Task: estimate the PBEsol on HSE06 geometries result for the C_O–Zr_Si pair in quartz (O₂Si) in #154 (charge +1, spin 1/2, about C1 symmetry) (remark: a lower, rearranged state exists).
Answer: total spin-up minus spin-down population of the C atoms 0.57 electrons, total spin-up minus spin-down population of the O atoms 0.29 electrons, total spin-up minus spin-down population of the Si atoms 0.05 electrons and total spin-up minus spin-down population of the Zr atoms 0.09 electrons

Q: What does harmonic transition-state theory on r2SCAN+rVV10//rev-vdW-DF2 give for the reaction chd* → cyclo[CH2CHCHCHCHCH]* + H* on Rh(100) (chd: 1,3-cyclohexadiene) (remark: the same calculation in rev-vdW-DF2 missed its lab check on barriers)?
A: The log10(k_f/s⁻¹) at 200 °C is 12.3, the log10(k_f/s⁻¹) at 300 °C is 12.4, the log10(k_f/s⁻¹) at 400 °C is 12.6, the log10 of the backward rate constant in site⁻¹ s⁻¹ at 300 °C and unit coverages is 4.9 and the reactive sticking coefficient at 300 °C (log10) is 0.0.

Task: estimate the rev-vdW-DF2 result for the reaction CoCp(CO)2(g) + 6 H2O2(g) → Co(s) + 7 CO2(g) + 17/2 H2(g) (remark: this method missed its lab check, putting depositions too far uphill).
Answer: ZPE-uncorrected reaction energy (electronic energies only) -16.51 eV, free energy of reaction, ΔG_r, at 200 °C and a partial pressure of 1 bar for each gas -22.65 eV, free energy of reaction, ΔG_r, at 300 °C and a partial pressure of 1 bar for each gas -23.60 eV and free energy of reaction, ΔG_r, at 400 °C and a partial pressure of 1 bar for each gas -24.57 eV

Q: What does HISS give for V_O in romarchite (OSn) (net spin 0 μB at charge +2 and 1 μB at charge +1) (remark: one charge is never the lowest (negative U); this method missed its lab check)?
A: The double donor level (2+/+) above E_v is 0.47 eV and the double donor level (2+/+) below E_c is 0.48 eV.